Relaxed structures from a DFT study of C2H6 adsorbed on fluorinated bixbyite In2O3(111), with 3.4 bridging F per nm²

They can include metastable forms and reference structures, such as a clean host or a free molecule. Learned potentials proposed many of the starting structures, and made any amorphous part.

A slab (C2F12H6In48O66), relaxed in r2SCAN+rVV10 with the first 43 atoms held:
134
Lattice="14.3236 0 0 -7.1618 12.4046 0 0 0 30" pbc="T T F"
F 4.151 0.143 5.001
F 12.12 3.526 5
F 5.206 8.733 5
F -0.077 6.39 5.285
F 1.662 9.144 5.285
F -1.592 9.274 5.285
O 3.451 6.006 5.653
O -3.689 6.41 5.653
O 0.231 12.391 5.653
O 8.844 3.03 5.839
O 5.36 3.228 5.839
O 7.274 6.145 5.839
O 10.521 0.148 5.889
O 2.026 3.216 5.889
O 8.93 9.039 5.889
In -1.907 5.341 6.19
In 3.485 8.084 6.189
In -1.586 11.382 6.19
In 3.672 1.929 6.34
In 7.034 1.99 6.258
In 10.812 2.217 6.339
In 9.079 5.097 6.258
In 5.365 5.315 6.258
In 6.994 8.256 6.339
In -0.003 8.269 6.433
In 1.715 5.209 6.535
In -3.512 8.311 6.535
In 1.789 11.287 6.535
In 0.351 2.24 6.654
In -5.401 10.977 6.654
In 5.042 11.591 6.654
O 1.878 0.639 6.799
O 12.827 1.309 6.797
O 6.772 10.455 6.797
O -0.246 4.362 7.107
O 3.502 10.012 7.106
O -3.265 10.432 7.107
O 5.278 0.785 7.202
O 11.001 4.179 7.202
O 5.2 7.438 7.201
O -1.668 7.31 7.318
O 1.661 7.307 7.317
O -0.001 10.191 7.318
O 7.312 2.249 8.327
O 5.448 4.946 8.328
O 8.717 5.21 8.328
O 10.554 1.845 8.535
O 3.479 2.339 8.535
O 7.444 8.219 8.535
O 1.934 4.872 8.707
O -3.913 8.291 8.707
O 1.971 11.643 8.709
O 0.293 2.021 8.834
O -5.561 11.137 8.835
O 5.258 11.649 8.835
In 2.06 0.867 9.154
In 5.419 1.289 9.207
In 12.538 1.352 9.153
In 10.494 4.051 9.207
In 5.563 7.065 9.207
In 6.879 10.184 9.152
In 0.001 4.138 9.311
In -3.58 10.333 9.313
In 3.571 10.334 9.317
In 7.159 4.135 9.367
In 8.757 1.206 9.461
In 3.823 4.215 9.463
In 1.783 6.922 9.47
In 8.897 6.983 9.463
In -2.064 7.399 9.471
In 0.275 10.489 9.475
O -0.295 6.248 9.785
O 1.898 9.021 9.795
O -1.605 9.54 9.786
O -1.927 3.396 9.932
O 5.18 9.04 9.93
O -3.261 12.373 9.932
O 6.878 0.054 10.122
O 10.836 5.931 10.123
O 3.761 6.418 10.123
O 5.598 3.043 10.379
O 8.885 3.328 10.379
O 6.993 6.034 10.38
O 1.664 0.965 11.299
O 12.654 0.96 11.297
O 7.163 10.479 11.298
O 9.128 0.848 11.462
O 0.255 3.93 11.517
O 3.33 4.074 11.465
O 9.023 7.481 11.465
O -3.885 10.218 11.519
O 3.624 10.657 11.529
O 1.487 6.966 11.826
O -1.883 7.626 11.793
O 0.381 10.223 11.803
In -0.354 6.033 11.968
In 2.104 9.077 11.992
In -1.758 9.691 11.976
In -1.705 3.062 12.098
In 5.364 9.395 12.097
In -3.659 12.35 12.099
In 14.322 -0.001 12.164
In 7.33 0.017 12.311
In 3.506 6.043 12.315
In 10.644 6.346 12.314
In 10.844 0.185 12.44
In 1.897 2.921 12.443
In 8.744 9.299 12.443
In 8.962 2.958 12.458
In 5.241 3.163 12.459
In 7.28 6.283 12.459
O 3.802 8.116 12.74
O -2.02 5.06 12.752
O -1.773 11.626 12.755
O 7.056 2.116 12.874
O 8.963 5.054 12.875
O 5.466 5.232 12.876
O 3.669 1.841 13.01
O 10.894 2.26 13.007
O 6.924 8.306 13.012
F 0.059 1.885 13.328
F -5.562 11.41 13.328
F 5.5 11.52 13.33
F 2.181 4.753 13.643
F -4.125 8.143 13.637
F 1.95 11.944 13.652
H -0.666 8.257 13.922
H 1.433 9.758 14.371
H 1.7 8.008 14.682
C -0.371 8.659 14.9
C 1.131 8.894 14.977
H -0.934 9.579 15.072
H -0.705 7.925 15.635
H 1.443 9.145 15.991

A slab (C2F12H6In48O66), relaxed in r2SCAN+rVV10 with the first 43 atoms held:
134
Lattice="14.3236 0 0 -7.1618 12.4046 0 0 0 30" pbc="T T F"
F 4.151 0.143 5.001
F 12.12 3.526 5
F 5.206 8.733 5
F -0.077 6.39 5.285
F 1.662 9.144 5.285
F -1.592 9.274 5.285
O 3.451 6.006 5.653
O -3.689 6.41 5.653
O 0.231 12.391 5.653
O 8.844 3.03 5.839
O 5.36 3.228 5.839
O 7.274 6.145 5.839
O 10.521 0.148 5.889
O 2.026 3.216 5.889
O 8.93 9.039 5.889
In -1.907 5.341 6.19
In 3.485 8.084 6.189
In -1.586 11.382 6.19
In 3.672 1.929 6.34
In 7.034 1.99 6.258
In 10.812 2.217 6.339
In 9.079 5.097 6.258
In 5.365 5.315 6.258
In 6.994 8.256 6.339
In -0.003 8.269 6.433
In 1.715 5.209 6.535
In -3.512 8.311 6.535
In 1.789 11.287 6.535
In 0.351 2.24 6.654
In -5.401 10.977 6.654
In 5.042 11.591 6.654
O 1.878 0.639 6.799
O 12.827 1.309 6.797
O 6.772 10.455 6.797
O -0.246 4.362 7.107
O 3.502 10.012 7.106
O -3.265 10.432 7.107
O 5.278 0.785 7.202
O 11.001 4.179 7.202
O 5.2 7.438 7.201
O -1.668 7.31 7.318
O 1.661 7.307 7.317
O -0.001 10.191 7.318
O 7.313 2.248 8.328
O 5.45 4.945 8.327
O 8.718 5.21 8.328
O 10.554 1.845 8.535
O 3.479 2.339 8.535
O 7.445 8.219 8.535
O 1.933 4.873 8.709
O -3.913 8.29 8.707
O 1.972 11.645 8.707
O 0.293 2.023 8.835
O -5.562 11.137 8.834
O 5.26 11.649 8.834
In 2.059 0.867 9.153
In 5.419 1.288 9.207
In 12.539 1.352 9.153
In 10.495 4.051 9.208
In 5.565 7.064 9.206
In 6.879 10.184 9.154
In -0.001 4.141 9.317
In -3.582 10.332 9.311
In 3.573 10.334 9.312
In 7.16 4.134 9.367
In 8.757 1.205 9.463
In 3.824 4.215 9.461
In 1.781 6.919 9.474
In 8.897 6.983 9.463
In -2.063 7.396 9.471
In 0.274 10.489 9.471
O -0.302 6.247 9.796
O 1.899 9.021 9.786
O -1.607 9.533 9.784
O -1.927 3.395 9.931
O 5.181 9.038 9.932
O -3.261 12.371 9.931
O 6.877 0.052 10.122
O 10.836 5.935 10.123
O 3.766 6.418 10.122
O 5.598 3.043 10.379
O 8.887 3.328 10.38
O 6.995 6.032 10.379
O 1.662 0.963 11.297
O 12.651 0.958 11.298
O 7.162 10.478 11.298
O 9.126 0.847 11.465
O 0.252 3.934 11.529
O 3.328 4.073 11.462
O 9.021 7.481 11.465
O -3.89 10.216 11.517
O 3.626 10.657 11.519
O 1.498 6.96 11.803
O -1.876 7.63 11.826
O 0.381 10.219 11.791
In -0.356 6.041 11.992
In 2.106 9.079 11.976
In -1.764 9.692 11.967
In -1.711 3.059 12.098
In 5.359 9.395 12.099
In -3.661 12.347 12.098
In 7.158 12.403 12.164
In 7.332 0.01 12.314
In 3.507 6.045 12.311
In 10.638 6.343 12.315
In 10.839 0.179 12.443
In 1.897 2.917 12.44
In 8.739 9.297 12.444
In 8.96 2.955 12.459
In 5.239 3.162 12.458
In 7.277 6.281 12.459
O -2.037 5.051 12.74
O 3.789 8.124 12.756
O -1.773 11.621 12.752
O 7.053 2.113 12.875
O 8.956 5.051 12.876
O 5.463 5.233 12.874
O 3.668 1.837 13.007
O 10.89 2.252 13.012
O 6.918 8.304 13.01
F 0.061 1.878 13.33
F -5.563 11.408 13.328
F 5.497 11.513 13.328
F -4.14 8.136 13.643
F 1.949 11.901 13.636
F 2.204 4.74 13.652
H 0.308 8.842 13.906
H 0.574 6.282 14.377
H -1.08 6.915 14.681
C 0.505 8.398 14.89
C -0.029 6.975 14.976
H 1.583 8.437 15.068
H 0.027 9.057 15.615
H 0.034 6.588 15.994

A slab (C2F12H6In48O66), relaxed in r2SCAN+rVV10 with the first 43 atoms held:
134
Lattice="14.3236 0 0 -7.1618 12.4046 0 0 0 30" pbc="T T F"
F 4.151 0.143 5.001
F 12.12 3.526 5
F 5.206 8.733 5
F -0.077 6.39 5.285
F 1.662 9.144 5.285
F -1.592 9.274 5.285
O 3.451 6.006 5.653
O -3.689 6.41 5.653
O 0.231 12.391 5.653
O 8.844 3.03 5.839
O 5.36 3.228 5.839
O 7.274 6.145 5.839
O 10.521 0.148 5.889
O 2.026 3.216 5.889
O 8.93 9.039 5.889
In -1.907 5.341 6.19
In 3.485 8.084 6.189
In -1.586 11.382 6.19
In 3.672 1.929 6.34
In 7.034 1.99 6.258
In 10.812 2.217 6.339
In 9.079 5.097 6.258
In 5.365 5.315 6.258
In 6.994 8.256 6.339
In -0.003 8.269 6.433
In 1.715 5.209 6.535
In -3.512 8.311 6.535
In 1.789 11.287 6.535
In 0.351 2.24 6.654
In -5.401 10.977 6.654
In 5.042 11.591 6.654
O 1.878 0.639 6.799
O 12.827 1.309 6.797
O 6.772 10.455 6.797
O -0.246 4.362 7.107
O 3.502 10.012 7.106
O -3.265 10.432 7.107
O 5.278 0.785 7.202
O 11.001 4.179 7.202
O 5.2 7.438 7.201
O -1.668 7.31 7.318
O 1.661 7.307 7.317
O -0.001 10.191 7.318
O 7.312 2.248 8.327
O 5.448 4.946 8.328
O 8.717 5.21 8.328
O 10.554 1.845 8.535
O 3.479 2.339 8.535
O 7.445 8.219 8.535
O 1.934 4.872 8.707
O -3.913 8.29 8.707
O 1.971 11.643 8.709
O 0.293 2.021 8.834
O -5.561 11.137 8.834
O 5.259 11.649 8.835
In 2.06 0.867 9.154
In 5.419 1.288 9.207
In 12.538 1.352 9.153
In 10.494 4.05 9.207
In 5.563 7.065 9.207
In 6.879 10.184 9.152
In 0.001 4.138 9.311
In -3.58 10.333 9.313
In 3.571 10.334 9.317
In 7.159 4.135 9.367
In 8.757 1.205 9.462
In 3.823 4.215 9.462
In 1.784 6.922 9.471
In 8.897 6.983 9.463
In -2.064 7.399 9.471
In 0.275 10.489 9.475
O -0.295 6.248 9.785
O 1.898 9.021 9.796
O -1.605 9.54 9.786
O -1.926 3.396 9.932
O 5.181 9.04 9.93
O -3.261 12.373 9.932
O 6.878 0.053 10.123
O 10.836 5.931 10.122
O 3.761 6.418 10.123
O 5.598 3.043 10.379
O 8.885 3.328 10.379
O 6.994 6.034 10.38
O 1.664 0.965 11.299
O 12.654 0.96 11.297
O 7.163 10.478 11.297
O 9.128 0.847 11.462
O 0.255 3.93 11.517
O 3.33 4.073 11.464
O 9.023 7.48 11.465
O -3.885 10.217 11.519
O 3.625 10.657 11.528
O 1.488 6.966 11.826
O -1.883 7.626 11.792
O 0.381 10.222 11.805
In -0.353 6.033 11.968
In 2.104 9.078 11.993
In -1.759 9.69 11.976
In -1.705 3.062 12.098
In 5.364 9.395 12.097
In -3.659 12.349 12.099
In 14.322 -0.001 12.164
In 7.33 0.016 12.312
In 3.507 6.043 12.314
In 10.645 6.346 12.314
In 10.844 0.185 12.439
In 1.898 2.921 12.443
In 8.744 9.298 12.443
In 8.962 2.957 12.458
In 5.241 3.163 12.459
In 7.28 6.283 12.459
O 3.802 8.115 12.739
O -2.02 5.06 12.752
O -1.773 11.625 12.756
O 7.056 2.116 12.874
O 8.963 5.053 12.874
O 5.467 5.232 12.875
O 3.669 1.84 13.01
O 10.894 2.26 13.007
O 6.924 8.306 13.012
F 0.059 1.885 13.328
F -5.561 11.41 13.328
F 5.5 11.52 13.33
F 2.181 4.752 13.643
F -4.124 8.143 13.636
F 1.951 11.944 13.651
H -0.616 8.227 13.891
H 1.432 9.765 14.39
H 1.753 8.02 14.672
C -0.339 8.596 14.886
C 1.153 8.881 14.979
H -0.936 9.488 15.092
H -0.649 7.822 15.59
H 1.449 9.122 16.001

A slab (C2F12H6In48O66), relaxed in r2SCAN+rVV10 with the first 43 atoms held:
134
Lattice="14.3236 0 0 -7.1618 12.4046 0 0 0 30" pbc="T T F"
F 4.151 0.143 5.001
F 12.12 3.526 5
F 5.206 8.733 5
F -0.077 6.39 5.285
F 1.662 9.144 5.285
F -1.592 9.274 5.285
O 3.451 6.006 5.653
O -3.689 6.41 5.653
O 0.231 12.391 5.653
O 8.844 3.03 5.839
O 5.36 3.228 5.839
O 7.274 6.145 5.839
O 10.521 0.148 5.889
O 2.026 3.216 5.889
O 8.93 9.039 5.889
In -1.907 5.341 6.19
In 3.485 8.084 6.189
In -1.586 11.382 6.19
In 3.672 1.929 6.34
In 7.034 1.99 6.258
In 10.812 2.217 6.339
In 9.079 5.097 6.258
In 5.365 5.315 6.258
In 6.994 8.256 6.339
In -0.003 8.269 6.433
In 1.715 5.209 6.535
In -3.512 8.311 6.535
In 1.789 11.287 6.535
In 0.351 2.24 6.654
In -5.401 10.977 6.654
In 5.042 11.591 6.654
O 1.878 0.639 6.799
O 12.827 1.309 6.797
O 6.772 10.455 6.797
O -0.246 4.362 7.107
O 3.502 10.012 7.106
O -3.265 10.432 7.107
O 5.278 0.785 7.202
O 11.001 4.179 7.202
O 5.2 7.438 7.201
O -1.668 7.31 7.318
O 1.661 7.307 7.317
O -0.001 10.191 7.318
O 7.312 2.246 8.328
O 5.448 4.945 8.328
O 8.716 5.209 8.327
O 10.554 1.845 8.535
O 3.479 2.339 8.536
O 7.444 8.218 8.535
O 1.933 4.872 8.707
O -3.912 8.291 8.709
O 1.971 11.645 8.707
O 0.292 2.022 8.835
O -5.56 11.135 8.835
O 5.261 11.65 8.834
In 2.059 0.867 9.153
In 5.419 1.286 9.208
In 12.538 1.352 9.154
In 10.494 4.05 9.207
In 5.564 7.064 9.207
In 6.879 10.184 9.153
In -0.002 4.14 9.313
In -3.578 10.331 9.317
In 3.573 10.337 9.31
In 7.158 4.133 9.367
In 8.757 1.205 9.463
In 3.823 4.215 9.463
In 1.781 6.919 9.47
In 8.897 6.982 9.461
In -2.064 7.4 9.475
In 0.271 10.49 9.471
O -0.302 6.246 9.786
O 1.894 9.027 9.784
O -1.604 9.539 9.796
O -1.928 3.395 9.933
O 5.179 9.04 9.931
O -3.262 12.372 9.931
O 6.88 0.049 10.123
O 10.834 5.931 10.123
O 3.764 6.42 10.122
O 5.597 3.041 10.38
O 8.885 3.327 10.379
O 6.994 6.032 10.379
O 1.663 0.966 11.298
O 12.651 0.96 11.299
O 7.161 10.48 11.297
O 9.126 0.848 11.465
O 0.251 3.933 11.519
O 3.329 4.075 11.465
O 9.021 7.483 11.462
O -3.885 10.216 11.529
O 3.626 10.662 11.517
O 1.494 6.962 11.792
O -1.887 7.624 11.804
O 0.38 10.211 11.826
In -0.356 6.038 11.976
In 2.11 9.083 11.968
In -1.756 9.689 11.993
In -1.708 3.062 12.099
In 5.358 9.398 12.097
In -3.661 12.354 12.097
In 14.32 0 12.164
In 7.333 0.016 12.315
In 3.501 6.047 12.314
In 10.64 6.341 12.311
In 10.841 0.184 12.443
In 1.894 2.925 12.442
In 8.736 9.3 12.439
In 8.96 2.958 12.459
In 5.238 3.164 12.459
In 7.277 6.283 12.458
O -1.772 11.64 12.74
O -2.024 5.058 12.755
O 3.786 8.126 12.752
O 7.054 2.119 12.876
O 8.958 5.053 12.874
O 5.461 5.237 12.874
O 3.663 1.845 13.012
O 10.891 2.258 13.01
O 6.915 8.306 13.007
F 0.056 1.885 13.328
F -5.57 11.409 13.33
F 5.495 11.515 13.328
F 2.167 4.763 13.636
F 1.951 11.918 13.643
F -4.163 8.122 13.652
H 0.335 7.735 13.904
H -2.02 8.763 14.384
H -0.657 9.895 14.681
C -0.139 7.787 14.892
C -1.117 8.95 14.98
H -0.63 6.829 15.081
H 0.677 7.887 15.609
H -1.482 9.087 15.999
